First-principles data

Pd3Ag13 (space group Amm2, #38), Li_Pd defect (next to 11 Ag and 1 Pd), 1 out of 6 by vdW-DF3-opt1 => density of states within about 0.4 eV of the Fermi energy 0.273 states/eV per atom
Fe3Ni5 (space group Cmmm, #65), Cu_Fe defect (next to 4 Fe and 8 Ni), 1 out of 12 by r2SCAN+rVV10 (remark: doubtful: it includes the strain energy of another functional's geometry) => substitution energy E_sub 0.3 eV
Ca2NiC2 (space group P-3m1, #164) by DFT-HSE06 => calculated VBM–CBM gap 0.0 eV
InAl3PAs3 (space group R3m, #160) by RS-DDH => calculated largest eigenvalue gap in the neighborhood of the Fermi level 2.120 eV, calculated energy gap between occupied and unoccupied states 2.120 eV
Al5P4Sb (space group Imm2, #44) by PBEsol+D3 => calculated VBM–CBM gap 0.5 eV
InGa4Al (space group C2/m, #12) by PET-OMat-S (machine-learned potential) => formation energy from the elements 0.1 eV/atom
CoAu2Cu3Sn6 (space group P3m1, #156), neutral V_Au defect (next to 1 Co, 1 Cu and 6 Sn), 36-atom host supercell by r2SCAN+SOC => density of states within about 0.4 eV of the Fermi energy 0.431 states/eV per atom
Sc2HfIn3 (space group P4/mmm, #123), (101)-oriented surface, 9.2 Å thin film by DFT-HSE06 => calculated VBM–CBM gap 0.0 eV